formula, system, functional, remark, energy relative to the polar Pca21 film [meV per formula unit]
monoclinic P21/c Hf0.5Zr0.5O2 doped with 6.25% Ti on the cation sites, "lattice-matched to the polar phase's (111) plane under +1% biaxial strain, own minimum-energy orientation, cation disorder from a single Hf15Zr15Ti2O64 SQS", r2SCAN+rVV10, not checked against measurements, 19.4
"gadolinium-doped ZrO2, antipolar orthorhombic phase (Pbca), 6.25% of cation sites doped, 1.56% of oxygen sites vacant as compensation", "lattice-matched to the polar phase's (001) plane under +3% biaxial strain, own minimum-energy orientation, cation disorder from a single Zr30Gd2O63 SQS", LDA, not checked against measurements, -27.8
"vacancy-compensated Ba-doped Pca2₁ HfO2, Ba on 3.12% of cation sites and vacancies on 1.56% of O sites", "lattice-matched to the polar phase's (111) plane under -2% biaxial strain, own minimum-energy orientation, cation disorder from a single Hf31BaO63 SQS", HSE06 on r2SCAN+rVV10 geometries, not checked against measurements, 0.0
monoclinic polymorph of Hf0.5Zr0.5O2 (space group P21/c), "lattice-matched to the polar phase's (001) plane under -3% biaxial strain, own minimum-energy orientation, cation disorder from a single Hf16Zr16O64 SQS", HSE06 on r2SCAN+rVV10 geometries, not checked against measurements, -54.0
monoclinic P21/c ZrO2 doped with 6.25% Ti on the cation sites, "lattice-matched to the polar phase's (111) plane under 0% biaxial strain, own minimum-energy orientation, cation disorder from a single Zr30Ti2O64 SQS", LDA, not checked against measurements; the monoclinic phase is strongly distorted, 43.8
"vacancy-compensated Y-doped Pca2₁ Hf0.5Zr0.5O2, Y on 6.25% of cation sites and vacancies on 1.56% of O sites", "lattice-matched to the polar phase's (001) plane under -1% biaxial strain, own minimum-energy orientation, cation disorder from a single Hf15Zr15Y2O63 SQS", r2SCAN+rVV10, not checked against measurements, 0.0
"P42/nmc-phase HfO2 whose cation sites are 3.12% Ca and whose O sites are 1.56% vacant, the vacancies compensating the dopant", "lattice-matched to the polar phase's (001) plane under -2% biaxial strain, own minimum-energy orientation, cation disorder from a single Hf31CaO63 SQS", HSE06 on r2SCAN+rVV10 geometries, the same calculation in r2SCAN+rVV10 missed its lab check, 50.0
monoclinic (P21/c) HfO2 with Ce on 6.25% of the cation sites, "clamped to the polar phase's (111) plane at +1% biaxial strain, in its own lowest orientation, one quasi-random Hf30Ce2O64 cell", r2SCAN, not checked against measurements; the monoclinic phase is strongly distorted, 28.3
monoclinic polymorph of HfO2 (space group P21/c), "epitaxially strained to the (101) plane of the polar phase at -3% biaxial strain, in its own lowest-energy orientation", r2SCAN+rVV10, not checked against measurements; the monoclinic phase is strongly distorted, -6.7
tetragonal (P42/nmc) Hf0.5Zr0.5O2 with Ce on 6.25% of the cation sites, "clamped to the polar phase's (001) plane at 0% biaxial strain, in its own lowest orientation, one quasi-random Hf15Zr15Ce2O64 cell", r2SCAN+rVV10, this method missed its lab check, 47.3
antipolar orthorhombic (Pbca) ZrO2 with Sr on 3.12% of the cation sites and compensating vacancies on 1.56% of the O sites, "clamped to the polar phase's (001) plane at 0% biaxial strain, in its own lowest orientation, one quasi-random Zr31SrO63 cell", r2SCAN, not checked against measurements, -8.8
P42/nmc tetragonal modification of ZrO2, "epitaxially strained to the (001) plane of the polar phase at -3% biaxial strain, in its own lowest-energy orientation", RPA@r2SCAN on r2SCAN+rVV10 geometries, the same calculation in r2SCAN+rVV10 missed its lab check, -7.3
monoclinic P21/c ZrO2 doped with 6.25% Ge on the cation sites, "lattice-matched to the polar phase's (111) plane under -2% biaxial strain, own minimum-energy orientation, cation disorder from a single Zr30Ge2O64 SQS", PBEsol, not checked against measurements; the monoclinic phase is strongly distorted, -30.7
"P42/nmc-phase ZrO2 whose cation sites are 6.25% Y and whose O sites are 1.56% vacant, the vacancies compensating the dopant", "lattice-matched to the polar phase's (111) plane under 0% biaxial strain, own minimum-energy orientation, cation disorder from a single Zr30Y2O63 SQS", r2SCAN, the same calculation in r2SCAN+rVV10 missed its lab check, 5.5
"vacancy-compensated Ca-doped Pca2₁ Hf0.5Zr0.5O2, Ca on 3.12% of cation sites and vacancies on 1.56% of O sites", "lattice-matched to the polar phase's (001) plane under +2% biaxial strain, own minimum-energy orientation, cation disorder from a single Zr16Hf15CaO63 SQS", PBEsol, not checked against measurements, -14.1
"ZrO2:Si (Pca2₁, Si on 6.25% of cation sites)", "lattice-matched to the polar phase's (111) plane under -1% biaxial strain, own minimum-energy orientation, cation disorder from a single Zr30Si2O64 SQS", r2SCAN+rVV10, not checked against measurements, 0.0